Simulation summary

Formula & Space group & Method & Result \\
\hline
Ge4Se3Te & Cmmm & SevenNet-l3i5 (machine-learned potential) & minimum optical phonon frequency ω_min at the Γ point (imaginary modes negative) -97.36 cm⁻¹ \\
AsNbO4 & I4_1/a & HSE06 & calculated minimum direct band gap 3.104 eV \\